Nb2CrPt9 [P4/mmm] by r²SCAN => shear modulus 104 GPa, Young's modulus 275 GPa, Poisson ratio 0.32, density 17.8 g/cm³, hydrostatic bulk modulus 249 GPa, universal anisotropy index 0.40
CaPtBi [Pnma] by r²SCAN => shear modulus 28.9 GPa, Young's modulus 77.0 GPa, Poisson ratio 0.33, density 10.3 g/cm³, hydrostatic bulk modulus 74.7 GPa, universal anisotropy index 0.40
V6CoAs [Pm-3] by r²SCAN => shear modulus 96.5 GPa, Young's modulus 250 GPa, Poisson ratio 0.30, density 7.14 g/cm³, hydrostatic bulk modulus 204 GPa, universal anisotropy index 0.09
V12CrSn3 [Pmmm] by r²SCAN => shear modulus 67.4 GPa, Young's modulus 172 GPa, Poisson ratio 0.28, density 7.20 g/cm³, hydrostatic bulk modulus 128 GPa, universal anisotropy index 0.36